Calculated properties

- In4Al4PNAs6 [I-42m, no. 121]: WC (remark: doubtful: it includes the strain energy of another functional's geometry) E_f -0.29 eV/atom